First-principles data

elemental silicon, point defect Al_i, q = +1, defect density 1×10²⁰ cm⁻³, without phonon-carrier scattering; r²SCAN + T-matrix and Boltzmann transport (remark: this method missed its lab check on dopants that give free carriers); average rate of phonon scattering by defects at 1 THz from bond-stiffness changes alone: 0.015 ns⁻¹; average rate of phonon scattering by defects at 1.5 THz from bond-stiffness changes alone: 0.080 ns⁻¹; average rate of phonon scattering by defects at 2 THz from bond-stiffness changes alone: 0.30 ns⁻¹; average rate of phonon scattering by defects at 3 THz from bond-stiffness changes alone: 4.0 ns⁻¹; average rate of phonon scattering by defects at 4 THz from bond-stiffness changes alone: 36 ns⁻¹; average rate of phonon scattering by defects at 6 THz from bond-stiffness changes alone: 42 ns⁻¹
gallium monophosphide, point defect Sn_P, q = -1, defect density 1×10²⁰ cm⁻³, without phonon-carrier scattering; r²SCAN + T-matrix and Boltzmann transport (remark: this method missed its lab check on dopants that give free carriers; the defect's scattering is probably a little low); average rate of phonon scattering by defects at 0.5 THz from bond-stiffness changes alone: 0.0035 ns⁻¹; average rate of phonon scattering by defects at 1 THz from bond-stiffness changes alone: 0.064 ns⁻¹; average rate of phonon scattering by defects at 1.5 THz from bond-stiffness changes alone: 0.45 ns⁻¹; average rate of phonon scattering by defects at 2 THz from bond-stiffness changes alone: 2.7 ns⁻¹; average rate of phonon scattering by defects at 3 THz from bond-stiffness changes alone: 59 ns⁻¹